DFT results

[r2SCANh] CdAgSCl (P4/mmm): theoretical E_g^dir = 2.57 eV, mass per unit volume = 5.81 g cm⁻³, ΔE vs. competing phases = 103 meV per atom
[r²SCAN] Ta3TiBa4O12 (P4/mmm), (103)-oriented surface: surface energy per unit area = 1.33 J m-2
[Boltzmann equation in PET-MAD, on a structure that the potential relaxed and DFT didn't] BeHg2Te3 (Cc), temperature: 300: average κ_L at 300 K (MLIP, BTE) = 0.94 W/(m·K), directionally averaged lattice thermal conductivity κ_L of the isotopically pure crystal at 300 K from the phonon BTE with an ML potential = 0.94 W/(m·K), mean relative phonon linewidth at 300 K (BTE, machine-learning potential) = 3.79 %, coherence fraction κ_C/κ_L at 300 K (MLIP, BTE) = 9.90 %, τ_4ph⁻¹/τ_tot⁻¹ for heat-carrying phonons at T = 300 K (machine-learned potential, Boltzmann equation) = 20.9 %, mean free path above which phonons carry half of the heat at 300 K (Boltzmann transport, machine-learned potential) = 70.9 nm
[r2SCAN+U] VCr2RaO6 (Cmcm): theoretical E_g^dir = 1.43 eV
[r²SCAN] MnGeP2 (I-42d), (112) surface (remark: may be polar): surface energy per unit area = 1.03 J m-2
[r²SCAN] Mn2Al (I4/mmm): maximum local moment m_max = 3.13 μ_B, saturation magnetization = 0.00 T, Fermi-level spin polarization magnitude = 0.00 %, energetic preference for ferromagnetism over the lowest-lying alternative ordering = -41 meV per magnetic atom
[r²SCAN] Hf3ON3 (Pm-3m): width of the transparency window above the lowest plasmon = 0.00 eV, hyperbolic bandwidth = 0.00 eV, chroma √(a*² + b*²) = 25, L* value = 39, a* (CIE 1976 L*a*b*) = 14, CIELAB yellow-blue coordinate b* = -21
[r2SCAN+rVV10] ZrSe2 (R-3m): bulk elastic modulus = 33 GPa